Compound & Symmetry & Method & Remark & low-frequency dielectric constant \\
\hline
Al5GaSi6P6 & Cm & PBEsol & - & 12.0 \\
Li3PTe4 & Pmn21 & r2SCAN & doubtful & 8.1 \\